| Compound | Space group | Functional | Remark | Energy relative to the P21/c structure [meV/atom] |
|---|---|---|---|---|
| rutile HfO2 | P42/mnm | revPBE | doubtful: it includes the strain energy of another functional's geometry | 7.90 |